Calculated properties

EuCd<sub>2</sub>As<sub>2</sub> (P-3m1) / r²SCAN+rVV10 / average net Bader charge per Eu atom 1.38 e / average net Bader charge per Cd atom 0.48 e / average net Bader charge per As atom -1.17 e
ZrTaSi (Pnma) / DFT (r2SCAN) / average net Bader charge per Zr atom 1.39 e / average net Bader charge per Ta atom 0.27 e / average net Bader charge per Si atom -1.66 e
Ca<sub>5</sub>YbO<sub>6</sub> (C2/m) / DFT (r2SCAN) / average net Bader charge per Ca atom 1.50 e / average net Bader charge per Yb atom 1.62 e / average net Bader charge per O atom -1.52 e
SmOCl (P4/nmm) / DFT (r2SCAN) / average net Bader charge per Sm atom 2.17 e / average net Bader charge per O atom -1.38 e / average net Bader charge per Cl atom -0.80 e
Y<sub>3</sub>AgC (Pnma) / DFT (r2SCAN) / average net Bader charge per Y atom 1.49 e / average net Bader charge per Ag atom -2.04 e / average net Bader charge per C atom -2.42 e
SrAuGe (Pmmm) / DFT (r2SCAN) / average net Bader charge per Sr atom 1.45 e / average net Bader charge per Au atom -0.96 e / average net Bader charge per Ge atom -0.48 e
LiCu<sub>3</sub>TiSe<sub>4</sub> (P-43m) / DFT (r2SCAN) / average net Bader charge per Li atom 0.89 e / average net Bader charge per Cu atom 0.36 e / average net Bader charge per Ti atom 1.59 e / average net Bader charge per Se atom -0.89 e
Nd<sub>2</sub>O<sub>2</sub>Te (I4/mmm) / DFT (r2SCAN) / average net Bader charge per Nd atom 2.07 e / average net Bader charge per O atom -1.40 e / average net Bader charge per Te atom -1.35 e
Ti<sub>2</sub>CrSi<sub>6</sub> (C222) / DFT (r2SCAN) / average net Bader charge per Ti atom 1.23 e / average net Bader charge per Cr atom 0.51 e / average net Bader charge per Si atom -0.49 e
BaSr<sub>5</sub>Au<sub>4</sub> (C2/m) / DFT (r2SCAN) / average net Bader charge per Ba atom 1.10 e / average net Bader charge per Sr atom 1.17 e / average net Bader charge per Au atom -1.74 e
La<sub>2</sub>Ag<sub>3</sub>Ga<sub>5</sub> (Ibam) / DFT (r2SCAN) / average net Bader charge per La atom 1.53 e / average net Bader charge per Ag atom -0.67 e / average net Bader charge per Ga atom -0.21 e
Y<sub>6</sub>MnBi<sub>2</sub> (P-62m) / r²SCAN+rVV10 / average net Bader charge per Y atom 1.19 e / average net Bader charge per Mn atom -2.90 e / average net Bader charge per Bi atom -2.11 e
Pd5Au5In2 (C2/m) / DFT (r2SCAN) / average net Bader charge per Pd atom -0.14 e / average net Bader charge per Au atom -0.23 e / average net Bader charge per In atom 0.93 e
Mg<sub>2</sub>Zn (I4/mcm) / DFT (r2SCAN) / average net Bader charge per Mg atom 1.14 e / average net Bader charge per Zn atom -2.28 e
C<sub>8</sub>H<sub>9</sub>NO<sub>6</sub> (P-1) / r²SCAN+rVV10 / average net Bader charge per C atom 0.72 e / average net Bader charge per H atom 0.34 e / average net Bader charge per O atom -1.24 e / average net Bader charge per N atom -1.37 e
TaRhZn (P6<sub>3</sub>/mmc) / DFT (r2SCAN) / average net Bader charge per Ta atom 1.06 e / average net Bader charge per Rh atom -1.05 e / average net Bader charge per Zn atom -0.01 e
Hf<sub>2</sub>ZrCo<sub>4</sub>As<sub>4</sub> (Pm) / DFT (r2SCAN) / average net Bader charge per Hf atom 1.62 e / average net Bader charge per Zr atom 1.62 e / average net Bader charge per Co atom -0.21 e / average net Bader charge per As atom -1.00 e
TlBiHgF<sub>6</sub> (P-31c) / DFT (r2SCAN) / average net Bader charge per Tl atom 0.92 e / average net Bader charge per Bi atom 2.24 e / average net Bader charge per Hg atom 1.33 e / average net Bader charge per F atom -0.75 e
BaCaAg<sub>2</sub>In<sub>2</sub> (P-3m1) / DFT (r2SCAN) / average net Bader charge per Ba atom 1.28 e / average net Bader charge per Ca atom 1.37 e / average net Bader charge per Ag atom -0.89 e / average net Bader charge per In atom -0.43 e
Sc<sub>6</sub>BS<sub>5</sub> (C2/m) / DFT (r2SCAN) / average net Bader charge per Sc atom 1.66 e / average net Bader charge per B atom -2.33 e / average net Bader charge per S atom -1.52 e
CrSn3(PO4)6 (R3) / DFT (r2SCAN) / average net Bader charge per Cr atom 2.35 e / average net Bader charge per Sn atom 2.80 e / average net Bader charge per P atom 3.91 e / average net Bader charge per O atom -1.43 e
Hf3AuN (Cmcm, #63) / DFT (r2SCAN) / average net Bader charge per Hf atom 1.45 e / average net Bader charge per Au atom -2.31 e / average net Bader charge per N atom -2.04 e
perovskite LaRhO<sub>3</sub> / DFT (r2SCAN) / average net Bader charge per La atom 2.16 e / average net Bader charge per Rh atom 1.32 e / average net Bader charge per O atom -1.16 e
Hf<sub>2</sub>Ta<sub>3</sub>Si<sub>4</sub> (P2<sub>1</sub>/c) / DFT (r2SCAN) / average net Bader charge per Hf atom 1.48 e / average net Bader charge per Ta atom 0.78 e / average net Bader charge per Si atom -1.33 e